At the DD-PBE0 on HSE06 geometries level, the Zn–Co complex (Zn(Si)–Coᵢ) in elemental silicon-I (charge -1, spin 1, about C3v symmetry) shows a net unpaired spin on all cobalt atoms combined of 1.54 electrons, a net unpaired spin on all silicon atoms combined of 0.38 electrons and a net unpaired spin on all zinc atoms combined of 0.08 electrons.